First-principles data

4H-Ge; PBEsol; softest optical mode frequency at q = 0 (negative if unstable): 46.69 cm^-1
TeSiO4 in Cmmm; SevenNet-l3i5 (machine-learned potential); softest optical mode frequency at q = 0 (negative if unstable): 94.54 cm^-1
Ge2Pb3C3Sn2 in P3m1; MACE-MPA-0 (machine-learned potential); softest optical mode frequency at q = 0 (negative if unstable): 11.65 cm^-1
ZnSnCl6, 2D sheet, lattice fixed to that of ZnGeCl6; CHGNet 0.3.0 (machine-learned potential); softest optical mode frequency at q = 0 (negative if unstable): 67.66 cm^-1
Li6CoBi2 in P-62m; PET-OMat-S (machine-learned potential); softest optical mode frequency at q = 0 (negative if unstable): 29.24 cm^-1
ScAl5N6 in C2/m, [010] axis strained uniaxially by -2%; PBEsol; softest optical mode frequency at q = 0 (negative if unstable): 251.9 cm^-1; orientationally averaged electronic relative permittivity εr,∞: 6.050; orientationally averaged refractive index in the long-wavelength limit: 2.460
fluorite-type PtAl2; LDA; softest optical mode frequency at q = 0 (negative if unstable): 244.9 cm^-1
ScNi6AsP3 in P-6m2; MACE-MPA-0 (machine-learned potential); softest optical mode frequency at q = 0 (negative if unstable): 87.18 cm^-1
Na2MgGeO4 in Pmm2; PBEsol; softest optical mode frequency at q = 0 (negative if unstable): -250.7 cm^-1
CdAl7 in P4/mmm; r2SCAN; softest optical mode frequency at q = 0 (negative if unstable): 100.6 cm^-1
Mg3Sb2 in P-3m1; PW91; softest optical mode frequency at q = 0 (negative if unstable): 71.20 cm^-1
Si3Ge2Sn in P3m1, +1% biaxial strain parallel to (0001); LDA; softest optical mode frequency at q = 0 (negative if unstable): 59.48 cm^-1
Pb2Ge5Si5 in P3m1; PET-OMat-S (machine-learned potential); softest optical mode frequency at q = 0 (negative if unstable): 25.76 cm^-1
AuCu3-type LaPd3, -3% biaxial strain parallel to (001); PET-MAD-S 1.6 (machine-learned potential); softest optical mode frequency at q = 0 (negative if unstable): 89.11 cm^-1
2H-SnS2 in P-3m1, ε_biax = -3.6% in the (0001) plane, all other strains zero; PBE+D3(BJ); softest optical mode frequency at q = 0 (negative if unstable): 212.8 cm^-1; orientationally averaged electronic relative permittivity εr,∞: 8.282; vs lab value: unstrained SnS2 (P-3m1): electronic permittivity = 5.7 (along c, infrared reflectivity)
Hf2Si2PBr in P4mm; PBE; softest optical mode frequency at q = 0 (negative if unstable): 88.88 cm^-1